{"formula": "orthorhombic tridymite (silica)", "sg": "C2221, #20", "case": "ε_[100] = -0.8%, uniaxial", "xc": "HSE", "distance from Si to its farthest first-shell neighbor [angstrom]": 1.610, "average Poisson strain [%]": -0.157}
{"formula": "Si3Se4", "sg": "Pbam, #55", "case": "ε_[010] = -1.6%, uniaxial", "xc": "r²SCAN", "distance from Si to its farthest first-shell neighbor [angstrom]": 2.953, "average Poisson strain [%]": -0.676}